First-principles data

Ba2In6Cd (P-3m1, trigonal) by LDA => density of states within about 0.2 eV of the Fermi energy 0.521 states/eV per atom
BiSbSe2Te (P3m1, trigonal) by r2SCAN+D3(BJ) => mean atomic volume 30.4 Å3/atom